Formula, Symmetry, System, Functional, Result
c-BP, -, Si_{i} center, DFT-HSE06, "nearest-neighbour Si–B distance, charge state +1 1.87 Å; nearest-neighbour Si–B distance, charge state 0 1.87 Å"
h-BN, P63/mmc, Si_{N} center, DD-RSH-CAM, "nearest-neighbour Si–B distance, charge state -1 1.88 Å; Si dopant offset from the lattice site at q = -1 1.11 Å; nearest-neighbour Si–B distance, charge state -2 1.89 Å; Si dopant offset from the lattice site at q = -2 1.21 Å"